Simulation summary

the reaction HCOOH* + F* → HCOO* + HF* on Mo(110) precovered with 10.7 F per nm², 1.12 nm² cell | r2SCAN+rVV10//rev-vdW-DF2 (remark: not checked against measurements; the layer rearranges into a higher form than its reference, and a lower one may exist; an adsorbed state may be short-lived; the layer has a lower arrangement that the search missed) | surface reaction energy ΔE, each adsorbate in its own cell: 0.13 eV
the reaction CH3CH(CH3)NCCHNC(CH3)CH3* → CH3CH(CH3)NCCHN* + CH3CCH3* on Co/Si-terminated CoSi(100) | rev-vdW-DF2 (remark: not checked against measurements) | surface reaction energy ΔE, each adsorbate in its own cell: 0.17 eV
Si(111), with one H on each top Si atom, etch step (*Si)SiH2Cl → *SiCl + SiH2(g) (SiH2 leaving), 1.15 nm² cell | rev-vdW-DF2//r2SCAN+rVV10 (remark: r2SCAN+rVV10 missed its lab check on desorption) | ΔEr (final state: separated products): 2.71 eV
Ti(CH3CH(CH2)CH3)Cl3* dissociation to TiCl3* and CH3CH(CH2)CH3* on Al-terminated Al3Ti(110) | rev-vdW-DF2 (remark: this method puts whole depositions too far uphill) | surface reaction energy ΔE, each adsorbate in its own cell: 0.29 eV
the reaction CHCCH* → CHC* + CH* on Ni/Si-terminated NiSi(111) | RPBE//rev-vdW-DF2 (remark: not checked against measurements) | surface reaction energy ΔE, each adsorbate in its own cell: 0.68 eV
cyclo[C(CH2CH3)(SiI3)CHCHCHCH]* → EtCp* + SiI3* on Si-terminated CoSi2(111) | optB88-vdW//rev-vdW-DF2 (remark: not checked against measurements) | surface reaction energy ΔE, each adsorbate in its own cell: -1.10 eV
surface reaction SiHOCH(CH3)2(ad) → CH3CH(CH3)O(ad) + SiH(ad) on Si-terminated TiSi2(021) (C49 phase, axis order a < c < b) | r2SCAN+rVV10//rev-vdW-DF2 (remark: not checked against measurements; the surface itself rearranges) | surface reaction energy ΔE, each adsorbate in its own cell: -0.98 eV
reaction SiCH3* → CH3* + Si* on Si-terminated MnP-type RhSi(011) (axes b < a < c) | optB88-vdW//rev-vdW-DF2 (remark: not checked against measurements) | surface reaction energy ΔE, each adsorbate in its own cell: -0.26 eV
Ru(CH2CHCH2)2* + O* → Ru(CH2CHCH2)* + CH2CHCH2O* on Ru(0001) | r2SCAN+rVV10//rev-vdW-DF2 (remark: this method puts whole depositions too far uphill) | surface reaction energy ΔE, each adsorbate in its own cell: 1.01 eV
amorphous SiO2 with one OH group per six Si atoms (Si36O75H6 model), reaction Si-O + HF → Si-F + H-O of one molecule with one Si-O bond, lowest among the bonds of this kind examined | r2SCAN on r2SCAN+rVV10 geometries (remark: the same calculation in r2SCAN+rVV10 missed its lab check on reaction energies; the glass is a bond-switching model) | energy change on reaction, starting from the free gas and the gas-free glass (negative when favoured): -0.68 eV
bare Ir(111), reaction HfCl4 → HfCl3* + Cl*, 1.02 nm² cell | rev-vdW-DF2//r2SCAN+rVV10 (remark: not checked against measurements) | reaction energy to the adsorbed products, relative to the separated reactants: -1.38 eV
bare W(110), reaction MoOF4 → MoOF3* + F*, 1.13 nm² cell | rev-vdW-DF2//r2SCAN+rVV10 (remark: not checked against measurements; other bonds change too) | reaction energy to the adsorbed products, relative to the separated reactants: -4.23 eV
dissociation of adsorbed NO into adsorbed N and O on Si-terminated tetragonal MoSi2(112) | optB88-vdW//rev-vdW-DF2 (remark: not checked against measurements; the surface itself rearranges) | surface reaction energy ΔE, each adsorbate in its own cell: -2.75 eV
reaction W((CH3)3CN)2(N(CH3)2)* → W((CH3)3CN)2* + N(CH3)2* on Si-terminated tetragonal WSi2(112) | rev-vdW-DF2 (remark: this method puts whole depositions too far uphill) | surface reaction energy ΔE, each adsorbate in its own cell: -0.60 eV
reaction TiCl4* + Si* → TiCl3* + SiCl* on Si-terminated TiSi(210) (axes b < c < a) | RPBE//rev-vdW-DF2 (remark: this method puts whole depositions too far uphill) | surface reaction energy ΔE, each adsorbate in its own cell: 0.05 eV
reaction Ru(chd)(CO)* → Ru(CO)* + chd* on Al-terminated RuAl(100), chd: 1,3-cyclohexadiene | optB88-vdW//rev-vdW-DF2 (remark: this method puts whole depositions too far uphill) | surface reaction energy ΔE, each adsorbate in its own cell: 0.46 eV
amorphous Ga2O3, reaction Ga-O + H2O → Ga-OH + H-O of one molecule with one Ga-O bond, at one 1.89 Å bond picked for a low transition state, with the attacked Ga bonded to 5 O, and the leaving O to 3 Ga at angles of 103° and 118° to the bond | r2SCAN+rVV10 (remark: this method missed its lab check on reaction energies; a learned potential made the glass; other bonds change too; the search is unsure in glasses with a metal) | energy change on reaction, starting from the free gas and the gas-free glass (negative when favoured): -0.70 eV
Cu2O(100) model of the Cu native oxide, with 5.6 bridging OH sites per nm², reaction O-H* + Ru(EtCp)(dmpd) → O-Ru(EtCp)* + Hdmpd (Ru(EtCp)(dmpd) = (2,4-dimethylpentadienyl)(ethylcyclopentadienyl)ruthenium), 1.43 nm² periodic slab model | optB88-vdW//r2SCAN+rVV10 (remark: not checked against measurements) | reaction energy to the adsorbed products, relative to the separated reactants: -0.52 eV | ΔE_rxn (separated reactants → separated products): 0.36 eV | desorption energy E_des of the gas-phase product: 0.88 eV
C–B bond scission in BC* to give C* and B* on Si-terminated TaSi2(10-12) | optB88-vdW//rev-vdW-DF2 (remark: not checked against measurements; the surface itself rearranges) | surface reaction energy ΔE, each adsorbate in its own cell: 0.49 eV
clean (111) surface of copper, reaction RuO4 → RuO3* + O* at a full inhibitor layer of butanethiol (bound by BuSH → C4H9S* + ½ H2; 6.1 per nm²), 1.48 nm² periodic slab model | rev-vdW-DF2//r2SCAN+rVV10 (remark: not checked against measurements; includes a rearrangement of the surface; the inhibitors move aside, over an unknown barrier) | reaction energy to the adsorbed products, relative to the separated reactants: -1.14 eV
a-HfO2 slab with 6.7 surface OH per nm², reaction O-H* + Ru(tmm)(CO)3 → O-Ru(CO)3(tmm·H)* (Ru(tmm)(CO)3 = tricarbonyl(trimethylenemethane)ruthenium) at a full inhibitor layer of trimethoxy(propyl)silane (bound by Si(nPr)(OMe)3 + H* → SiC5H13O2* + CH4O; 2.5 per nm²), less one molecule per cell,, 1.19 nm² periodic slab model | ωB97M-V//r2SCAN+rVV10 (remark: not checked against measurements; one patch of a glass that a learned potential made; other bonds change too) | reaction energy to the adsorbed products, relative to the separated reactants: -0.79 eV
*CH2CHCO → *CHCHCO + *H over Rh(111) | r2SCAN+rVV10//rev-vdW-DF2 (remark: not checked against measurements; the slab's lower magnetic state isn't used) | surface reaction energy ΔE, each adsorbate in its own cell: -0.14 eV
the reaction Al(CH3CH(CH2)CH3)3F* + IrF5* → Al(CH3CH(CH2)CH3)2F* + Ir(CH3CH(CH2)CH3)F5* on Al/Ir-terminated IrAl(110) | optB88-vdW//rev-vdW-DF2 (remark: this method puts whole depositions too far uphill; a bond is so stretched that an adsorbate may be little more than its pieces) | surface reaction energy ΔE, each adsorbate in its own cell: -0.55 eV
the reaction CH3NC* + O* → CH2NC* + OH* on Ni(111) | r2SCAN+rVV10//rev-vdW-DF2 (remark: not checked against measurements) | surface reaction energy ΔE, each adsorbate in its own cell: 0.48 eV
SiO2 (amorphous, dried, strained exposed Si, 1.4 free OH/nm²), reaction MoO2Cl2 → MoO2Cl2* (in which the surface's O-Si bond parts) at a full inhibitor layer of butanethiol (bound by BuSH → C4H9S* + H*; 0.7 per nm²), 1.45 nm² periodic slab model | HSE06-D3(BJ)//r2SCAN+rVV10 (remark: not checked against measurements; one patch of a glass that a learned potential made; the slab has a lower form) | reaction energy to the adsorbed products, relative to the separated reactants: -1.61 eV
dissociation of adsorbed PO into adsorbed O and P on Al-terminated θ-CuAl2(001) | RPBE//rev-vdW-DF2 (remark: not checked against measurements) | surface reaction energy ΔE, each adsorbate in its own cell: -1.70 eV
Si22C22O33H66 supercell representing low-k OSG (SiCOH) with one terminal methyl per Si, reaction Si-CH3 + HCl → Si-Cl + CH4 of one molecule with one Si-CH3 bond, site selected as typical, Si–C distance 1.84 Å, first shell of 3 O and 1 C for the attacked Si, 3 H and 1 Si for the leaving C, Si–C–neighbor angles 111°, 111°, 111° | r2SCAN on r2SCAN+rVV10 geometries (remark: the same calculation in r2SCAN+rVV10 missed its lab check on reaction energies; the glass is a bond-switching model) | ΔEr (free gas + empty glass → reacted glass + free gaseous byproduct, < 0 if favorable): -1.11 eV
reaction NbCp2* → Nb(Cp)* + (Cp)* on Si-terminated NbSi2(10-12) | optB88-vdW//rev-vdW-DF2 (remark: this method puts whole depositions too far uphill) | surface reaction energy ΔE, each adsorbate in its own cell: -1.13 eV
a-SiOCN (11 at.% H, Si40O40N18C10H14 supercell), reaction Si-C + H2 → Si-H + H-C of one molecule with one Si-C bond, at one 1.83 Å bond picked as typical, with the attacked Si bonded to 1 O, 1 N and 2 C, and the leaving C to 4 Si at angles of 105°, 107° and 117° to the bond | r2SCAN on r2SCAN+rVV10 geometries (remark: the same calculation in r2SCAN+rVV10 missed its lab check on reaction energies; the glass is a bond-switching model) | energy change on reaction, starting from the free gas and the gas-free glass (negative when favoured): 0.77 eV
bare Co(0001), reaction [C4H9S]* + HfCl4 → Cl* + [C4H9S]HfCl3 at a full inhibitor layer of butanethiol (bound by BuSH → C4H9S* + ½ H2; 6.1 per nm²), less one molecule per cell,, 1.47 nm² cell | optB88-vdW//r2SCAN+rVV10 (remark: not checked against measurements; the separated products may be too high) | ΔE_rxn (separated reactants → separated products): 1.53 eV
a-Al2O3 slab with 7.2 surface OH per nm², reaction [C6H5N]H* + Mo(NMe2)4 → [C6H5N]Mo(NMe2)3* + HNMe2 (Mo(NMe2)4 = tetrakis(dimethylamido)molybdenum) at a full inhibitor layer of aniline (bound by aniline + OH* → C6H6N* + H2O; 4.5 per nm²), less one molecule per cell,, 1.11 nm² periodic slab model | r2SCAN+rVV10 (remark: not checked against measurements; one patch of a glass that a learned potential made; the slab has a lower form) | reaction energy to the adsorbed products, relative to the separated reactants: 1.27 eV
hydrogen-terminated Ge(001)-2×1 surface, in-plane strain −3.0% (positive = tensile), reaction H* + H* → H2(g) (recombinative desorption) with one atom from each of two neighbouring top atoms that aren't dimerised (GeH-H and GeH-H), 2.41 nm² simulation cell | RPBE//r2SCAN+rVV10 (remark: not checked against measurements) | energy of reaction to the separated products: -0.34 eV | surface reaction energy excluding product desorption: -0.36 eV | desorption energy E_des (gaseous product): 0.02 eV